Ni2NCl (space group P-4m2) was studied in LDA, where its lowest zone-center optical phonon frequency (negative if imaginary) equals 152.9 1/cm.
An atomically thin sheet of MoS2 (uniaxial strain of +1% in the sheet plane, transverse to the shortest primitive vector) was studied in non-SCC DFTB+LJ (tight binding), where its lowest zone-center optical phonon frequency (negative if imaginary) equals 479.1 1/cm.
B2 RuGa (space group Pm-3m) was studied in r2SCAN, where its electronic density of states near the Fermi level (within about 0.2 eV) equals 0.852 states/eV per atom, its average Fermi velocity equals 4.972 10⁵ m/s, its direction-averaged Drude plasma frequency equals 7.584 eV and its ρ × λ (directional average) equals 5.850 10⁻¹⁶ Ω m².
Within r2SCAN+D3(BJ), TaW3S8 (space group Pmm2) is found to have a cell volume per atom of 18.3 Å3/atom.
Within r2SCAN, rhombohedral Ba2SrWO6 (space group R-3) is found to have a cell volume per atom of 15.9 Å3/atom.
As measured, ZnO (P63mc) has a hole mass of 0.59 m_e (overall value). ZnO (space group P42/mnm) was studied in RPBE, where its directionally averaged hole effective mass (harmonic mean) equals 0.487 mₑ.
Within rVV10, Ge2TeSe (space group Pmc21) is found to have an average electron effective mass of 0.21 mₑ.
Within PET-MAD-S 1.6 (machine-learned potential), hexagonal BaY2Zr (space group P-6m2) (remark: without LO-TO splitting) is found to have a highest-frequency Γ mode without LO–TO splitting of 163 1/cm.